Calculated properties

| Formula | Symmetry | Case | Theory | Remark | Result | experiment |
|---|---|---|---|---|---|---|
| rhombohedral BaCr2F12 | R-3 | - | r2SCAN+U | - | volume 14.5 Å³ per atom | - |
| hexagonal BaAl2As2 | P6_3/mmc | - | r2SCAN+rVV10 | - | volume 26.1 Å³ per atom | - |
| hexagonal YNiSn | P-62m | - | r2SCAN | - | bulk modulus 101 GPa | - |
| tetragonal Li7Mg4Bi5 | I-4 | - | r2SCAN | - | net moment 0.00 μB per atom | - |
| tetragonal Gd2O2Se | I4/mmm | - | r2SCAN | - | energy of formation -3.30 eV per atom | - |
| Tl2AgPTe4 | I-42m | - | r2SCAN+rVV10 | - | density 7.19 g/cm³; energy above competing phases 49 meV/atom; cohesive energy 2.79 eV/atom | - |
| orthorhombic LiRhSi | Pnma | - | r2SCAN | - | bulk modulus 114 GPa | - |
| orthorhombic Th2Pd2Sn | Immm | - | r2SCAN | - | density 11.12 g/cm³; cohesive energy 5.47 eV/atom; states at Fermi level 0.643 per eV per atom | - |
| triclinic Cs2Fe(SO4)F2 | P-1 | - | r2SCAN+U | - | density 3.69 g/cm³; energy above competing phases 53 meV/atom | - |
| orthorhombic MnSbO3 | Pnma | - | r2SCAN+U | the magnetic order is undecided | net moment 0.00 μB per atom | - |
| CaB2O4 | I-4 | - | r2SCAN | - | density 3.16 g/cm³; energy above competing phases 99 meV/atom; cohesive energy 6.49 eV/atom | CaB2O4 (calciborite, Pccn): density = 2.89 g/cm³ (calculated from X-ray cell) |
| rhombohedral Ca3Mn4O8 | R-3m | - | r2SCAN | - | density 4.20 g/cm³; energy above competing phases 80 meV/atom; cohesive energy 5.24 eV/atom | - |
| cubic LiMn2Ge | F-43m | - | r2SCAN | - | net moment 0.25 μB per atom | - |
| monoclinic Rb2RhO2 | C2/m | - | r2SCAN | - | computed least direct gap 0.93 eV | - |
| orthorhombic SrNbO2N | Ima2 | spin-unpolarized | r2SCANh | - | energy of formation -2.56 eV per atom | - |
| cubic Zr3Ni3Sb4 | I-43d | - | r2SCAN | - | density 8.28 g/cm³; cohesive energy 4.84 eV/atom | - |
| trigonal Pb6As2S9 | P-3 | - | r2SCAN | - | net moment 0.00 μB per atom | - |
| BiZnO2Cl | P21/m | - | HSE06 with spin-orbit coupling | - | excess of the least direct gap over the band gap with spin-orbit coupling in HSE06 0.38 eV | - |
| SrMnZnGe2 | I-4m2 | - | r2SCAN | - | energy of formation -0.47 eV per atom | - |
| orthorhombic Cs2LiGaP2 | Ibam | - | HSE06 | - | computed band gap 2.03 eV | - |
| cubic Na2Be2O3 | I2_13 | - | r2SCAN | - | density 2.20 g/cm³; energy above competing phases 75 meV/atom; cohesive energy 4.87 eV/atom | - |
| chalcopyrite AgFeSe2 | I-42d | - | r2SCAN linear response, mean field | - | mean-field Néel temperature by linear response 1165 K | - |
| cubic K6BiH2Br | Fm-3m | - | r2SCAN+rVV10 | - | volume 30.5 Å³ per atom | - |
| Li2Mn(NH2)N | P-421m | - | r2SCAN+rVV10 | - | net moment 0.00 μB per atom | - |